Computed values

| compound | symmetry | system | method | remark | E_vac − E_VBM [eV] |
|---|---|---|---|---|---|
| HgGaTeI | - | two-dimensional structure | r2SCAN | doubtful | 5.7 |
| CdInAsS | #160 | (11-20) facet, 10.6 Å film | PBEsol | - | 5.3 |
| HfTiS2Se2 | #6 | two-dimensional structure, 1 layer | rev-vdW-DF2 | - | 5.7 |
| NaHgSe | #12 | (010) facet, 8.0 Å film | PBEsol | - | 4.9 |